First-principles data

Within DFT-HSE06, SnCaF6 (space group #148) is found to have a computed Eg (direct) of 8.14 eV. ZrBiO3F (space group #2) was studied in DFT-HSE06, where its computed Eg (direct) equals 4.61 eV.